{"formula": "YInGa2O6", "sg": "Cm", "xc": "SevenNet-l3i5 (machine-learned potential)", "Hill-averaged shear modulus GH [GPa]": 51.86, "E_Hill [GPa]": 134.2, "ν (Hill average)": 0.294, "vL (polycrystal) [km/s]": 5.587, "polycrystalline transverse sound velocity [km/s]": 3.018, "θD from elastic constants [K]": 428.6}
{"formula": "ordered Ga0.5Al0.5N", "sg": "P3m1", "xc": "PET-OMat-S (machine-learned potential)", "Hill-averaged shear modulus GH [GPa]": 116.3, "E_Hill [GPa]": 286.9, "elastic tensor component C11 [GPa]": 351.6, "elastic tensor component C12 [GPa]": 110.6, "elastic tensor component C13 [GPa]": 80.83, "elastic tensor component C33 [GPa]": 363.1}
{"formula": "GaBPAs", "sg": "R3m", "xc": "MACE-MPA-0 (machine-learned potential)", "Hill-averaged shear modulus GH [GPa]": 47.92, "E_Hill [GPa]": 122.0, "elastic tensor component C11 [GPa]": 159.1, "elastic tensor component C12 [GPa]": 56.79, "elastic tensor component C13 [GPa]": 42.69, "elastic tensor component C33 [GPa]": 203.9}
{"formula": "ordered GaP0.5As0.5", "sg": "P3m1", "xc": "SevenNet-0 (machine-learned potential)", "Hill-averaged shear modulus GH [GPa]": 28.81, "E_Hill [GPa]": 75.52, "elastic tensor component C11 [GPa]": 105.4, "elastic tensor component C12 [GPa]": 46.83, "elastic tensor component C13 [GPa]": 44.02, "elastic tensor component C33 [GPa]": 117.5}